First-principles data

PBEsol ΔSCF on r²SCAN+rVV10 geometries predicts that a Cl atom (in Cl3Si; bonded to Si; one of 3 alike) of reacted SiHCl3 (split into Cl3Si (on O) and H (on Si)) on dried a-SiO₂ slab with a free OH coverage of 1.4 nm⁻² and strained Si exposed at the surface (surface concentration Γ = 0.69 nm⁻²) (remark: not checked against measurements; one small patch, and a learned potential made the glass; the surface is metastable, as it has a lower form; other products may be lower) has a Cl 2p3/2 core-level shift with respect to Si-bound Cl in gaseous SiHCl₃ of -0.58 eV.